Computed values

r2SCAN+rVV10 predicts that the MgCu5 (10-10) surface (R32, no. 155) (6.5 Å slab) has a calculated bandgap of 0.00 eV.

sX-LDA predicts that LaZrSi (P4/nmm, no. 129) has a calculated bandgap of 0.00 eV.

HSE06 predicts that the Zr8Bi (001) surface (I4/mmm, no. 139) (4.2 Å slab) has a calculated bandgap of 0.00 eV.

HISS predicts that the (11-20) surface of ZrNb3C3 (R3m) (4.7 Å film) has a calculated bandgap of 0.00 eV.

PBEsol+DMFT gives MnZn11Ga (Cm, no. 8) a calculated bandgap of 0.00 eV.

HISS predicts that a free-standing 2D crystal of HfSSe (C2/m, no. 12) (number of layers: 2) has a calculated bandgap of 1.77 eV.

HSEsol predicts that the ordered In0.4Ga0.2Al0.4Sb (100) surface (I-4m2, no. 119) (6.7 Å slab) has a calculated bandgap of 0.54 eV.

PBEsol predicts that the Mn6CN2 (11-20) surface (P-31m, no. 162) (4.7 Å slab) has a calculated bandgap of 0.00 eV.

vdW-DF3-opt1 gives SrSiAs2O8 (C2/m, no. 12) a calculated bandgap of 3.63 eV.

PBEsol predicts that Mn2Ag2AlS6 (C2/m, no. 12) has a calculated bandgap of 0.00 eV.

HSE06 gives ordered AlSb0.5P0.5 (I-42d, no. 122) a calculated bandgap of 1.35 eV.

HSE06 gives the (11-20) surface of MgTi4InN2 (P-6m2) (4.6 Å film) a calculated bandgap of 0.00 eV.